With r2SCAN, we obtain for the (010) BiInS2 surface (space group No. 11) a γ_surf of 0.16 J m-2.
Calculations on the (310) Gd3Ni6Ga2 surface (space group No. 229) with r2SCAN yield a γ_surf of 1.56 J m-2.
With r2SCAN, we obtain for the (001) surface of BaZrTe3 (space group Pnma) a γ_surf of 0.39 J m-2.
Calculations on the (0001) barium antimonate surface (space group No. 162) with r2SCAN (remark: may be polar) yield a γ_surf of 2.11 J m-2.
Calculations on the (113) Y2Zr3Si4 surface (space group No. 92) with r2SCAN+rVV10 yield a γ_surf of 2.03 J m-2.
With r2SCAN, we obtain for the (010) FeGeSi30 surface (space group No. 1) (spin polarisation off) a γ_surf of 1.40 J m-2.
With r2SCAN, we obtain for the (10-10) SrMg2Cu9 surface (space group No. 194) a γ_surf of 1.14 J m-2.
Calculations on the (310) spinel nickel germanate surface with r2SCAN+U+rVV10 yield a γ_surf of 2.21 J m-2.
With r2SCAN, we obtain for the (10-12) Sr2InGe3 surface (space group No. 156) a γ_surf of 0.49 J m-2.
Calculations on the (110) ordered Mg1.5Hg0.5Au surface (space group No. 123) with r2SCAN yield a γ_surf of 0.81 J m-2.
With r2SCAN, we obtain for the (02-21) surface of Ti6Ga2C (space group P-3m1) a γ_surf of 1.87 J m-2.
With r2SCAN+rVV10, we obtain for the (110) Ni2Ir surface (space group No. 63) a γ_surf of 2.99 J m-2.
With r2SCAN+U, we obtain for the (100) sigma-nickel pyrophosphate surface a γ_surf of 0.91 J m-2.
Calculations on the (21-31) surface of Zr2CoAl3 (space group R-3m) with r2SCAN yield a γ_surf of 2.02 J m-2.
With r2SCAN, we obtain for the (110) Fe4CoSiB2 surface (space group No. 140) a γ_surf of 2.26 J m-2.
With r2SCAN+rVV10, we obtain for the (104) KAu2Zn2 surface (space group No. 139) a γ_surf of 0.74 J m-2.
With r2SCAN+rVV10, we obtain for the (11-20) surface of AgBi3Te5 (space group P3m1) a γ_surf of 0.55 J m-2.
With r2SCAN+D4, we obtain for the (0001) Zr5As2Te4 surface (space group No. 166) a γ_surf of 0.14 J m-2.
With r2SCAN, we obtain for the (011) RbTiWO5F surface (space group No. 46) (remark: perhaps lowered by a distortion) a γ_surf of 0.85 J m-2.
With r2SCAN, we obtain for the (112) ordered Ga0.5Al0.5Sb surface (space group No. 115) a γ_surf of 0.61 J m-2.
Calculations on the (0001) surface of TlBi2Se4 (space group R-3m) with r2SCAN+rVV10 yield a γ_surf of 0.17 J m-2.
Calculations on the (10-10) Ba3SrSb2O9 surface (space group No. 176) with r2SCAN yield a γ_surf of 1.02 J m-2.
With r2SCAN, we obtain for the (1-10) surface of Ti7SnNb8Sb8O48 (space group P1) a γ_surf of 0.87 J m-2.
With r2SCAN, we obtain for the (01-12) surface of Ti2NbMo2 (space group R-3m) a γ_surf of 2.58 J m-2.
Calculations on the (112) surface of Nb15CoB16 (space group Cmm2) with r2SCAN yield a γ_surf of 3.32 J m-2.
With r2SCAN, we obtain for the (20-1) FeRh6In3 surface (space group No. 11) a γ_surf of 1.70 J m-2.
With r2SCAN, we obtain for the (110) LaPd2B2C surface (space group No. 139) a γ_surf of 1.38 J m-2.
Calculations on the (10-17) surface of Co3Ru4 (space group R-3m) with r2SCAN yield a γ_surf of 2.63 J m-2.
With r2SCAN+rVV10, we obtain for the (31-1) Sr2NbMoO6 surface (space group No. 12) a γ_surf of 1.61 J m-2.
With r2SCAN, we obtain for the (100) surface of SrNbO3 (space group Pnma) a γ_surf of 1.44 J m-2.
Calculations on the (11-1) surface of InNbO4 (space group P2/c) with r2SCAN yield a γ_surf of 0.99 J m-2.
Calculations on the (121) Sc4SiTe3 surface (space group No. 13) with r2SCAN yield a γ_surf of 0.54 J m-2.